formula  space group  method  result
tetragonal Ba₂SrOsO₆  I4/m, tetragonal  r²SCAN  Curie Weiss temperature -7.4 K; fastest magnon speed 8.0 km/s; slowest magnon speed 5.9 km/s
La5Ga  C2/m  r²SCAN  field gradient Vzz (Ga) -0.51 ×10²¹ V/m²; field gradient's asymmetry (Ga) 0.55; quadrupole coupling size (Ga) 2.13 MHz; highest NQR line (Ga) 1.12 MHz